Calculated properties

tetragonal Nb-Ni-Zn compound NbNi14Zn [P4/mmm, tetragonal], neutral H interstitial, 32-atom supercell, referenced to the pure elements; DFT-PBEsol; energy of formation -0.29 eV